Task: estimate the r2SCAN+SOC result for monoclinic sodium vanadium molybdenum oxide (NaVMoO<sub>6</sub>) in Cm.
Answer: valence-band spin splitting Δ<sub>v</sub> 0.00 meV and SOC-induced conduction-band spin splitting 65 meV

Q: What does r2SCAN+SOC give for monoclinic Cs<sub>4</sub>HI<sub>2</sub>Br in P2/m?
A: The valence-band spin splitting Δ<sub>v</sub> is 0.00 meV, the linear-in-k valence-band spin-splitting parameter is 0.00 eV Å, the SOC-induced conduction-band spin splitting is 0.00 meV and the conduction-band spin-splitting constant α is 0.00 eV Å.

Q: What does r2SCAN+SOC give for orthorhombic calcium magnesium tin oxide (CaMgSnO<sub>4</sub>) in Imma?
A: The valence-band spin splitting Δ<sub>v</sub> is 0.00 meV, the linear-in-k valence-band spin-splitting parameter is 0.00 eV Å, the SOC-induced conduction-band spin splitting is 0.00 meV and the conduction-band spin-splitting constant α is 0.00 eV Å.

Q: What does r2SCAN+SOC give for tetragonal indium aluminum telluride (InAlTe<sub>2</sub>) in I4/mcm?
A: The valence-band spin splitting Δ<sub>v</sub> is 0.00 meV, the linear-in-k valence-band spin-splitting parameter is 0.00 eV Å, the SOC-induced conduction-band spin splitting is 0.00 meV and the conduction-band spin-splitting constant α is 0.00 eV Å.

Q: What does r2SCAN+SOC give for tetragonal Ag<sub>2</sub>BeGeO<sub>4</sub> in I-4?
A: The valence-band spin splitting Δ<sub>v</sub> is 32 meV and the SOC-induced conduction-band spin splitting is 0.00 meV.

Task: estimate the r2SCAN+SOC result for tetragonal niobium platinum germanide (Nb<sub>4</sub>Pt<sub>5</sub>Ge<sub>5</sub>) in I-4.
Answer: valence-band spin splitting Δ<sub>v</sub> 4 meV, SOC-induced conduction-band spin splitting 4 meV and conduction-band spin-splitting constant α 0.11 eV Å

Task: estimate the r2SCAN+SOC result for monoclinic sodium yttrium scandium selenide (Na<sub>3</sub>YSc<sub>2</sub>Se<sub>6</sub>) in C2/m.
Answer: valence-band spin splitting Δ<sub>v</sub> 0.00 meV, linear-in-k valence-band spin-splitting parameter 0.00 eV Å, SOC-induced conduction-band spin splitting 0.00 meV and conduction-band spin-splitting constant α 0.00 eV Å

Task: estimate the r2SCAN+SOC result for Rb2Pb2O3 in I213.
Answer: valence-band spin splitting Δ<sub>v</sub> 0.00 meV, SOC-induced conduction-band spin splitting 33 meV and conduction-band spin-splitting constant α 0.56 eV Å